{"compound": "CH3C(CH)CHC(CH3)CH2O(ads) → CH3C(C)CHC(CH3)CH2O(ads) + H(ads) on the Ru(10-11) surface", "method": "harmonic transition-state theory on optB88-vdW//rev-vdW-DF2", "remark": "the same calculation in rev-vdW-DF2 missed its lab check on barriers", "log10 of the forward rate constant in s⁻¹ (200 °C)": 9.6, "log10 of the forward rate constant in s⁻¹ (300 °C)": 10.2, "log10 of the forward rate constant in s⁻¹ (400 °C)": 10.7, "log10 of the backward rate constant in s⁻¹ (300 °C, per site at unit coverages)": 5.6}